r²SCAN+rVV10 gives LaSi3As5 in R3m a magnetic moment per atom of 0.00 Bohr magnetons per atom.
r2SCAN predicts that K2ReCl2F4 in R-3 has an enthalpy of formation of -2.34 eV per atom.
r²SCAN+rVV10 predicts that BiMoO4 in C2/c (no spin) has a cell volume per atom of 12.9 Å^3/atom.
r2SCAN gives FePd6Au(111) surface in Fm-3m an E_surf of 1.43 J m-2.
r2SCAN predicts that Cu2RhTiO6 in Cccm has a magnetic moment per atom of 0.10 Bohr magnetons per atom.
the RPA on the volume (on r²SCAN's orbitals) gives LiFeGeO4 in C2221 a RPA equilibrium volume of 12.97 Å^3/atom.
r2SCAN predicts that V2FeIr in Immm has an enthalpy of formation of -0.27 eV per atom.
r²SCAN+rVV10 gives Sn2OS3 in P63mc a computed VBM–CBM gap of 1.31 eV.
r2SCAN gives MoGaB in Cmmm a computed VBM–CBM gap of 0.00 eV.
r²SCAN+rVV10 gives MoPt3P5 in Pnma a D_calc of 9.64 g/cm3, a formation energy with respect to competing phases of 335 meV/atom, a cohesion energy of 5.08 eV per atom and a total DOS at the Fermi energy of 0.34 per eV per atom.
r²SCAN+rVV10 predicts that Ti3InBi in I4/mmm has a magnetic moment per atom of 0.00 Bohr magnetons per atom.
r2SCAN predicts that Mg3MnScN4 in Pmc21 has a cell volume per atom of 11.8 Å^3/atom.